DFT results

| crystal | symmetry | case | functional | ionization potential (IP) [eV] |
|---|---|---|---|---|
| Ba₂SnO₄ (barium orthostannate) | - | thin film exposing the (001) face, t ≈ 13 Å, outermost Ba atoms replaced with Sr | rev-vdW-DF2 | 4.82 |
| Zn₃SeTe₂ | #156 | (112̄0) face, 4.3 Å thick film | HSE06@PBE | 6.08 |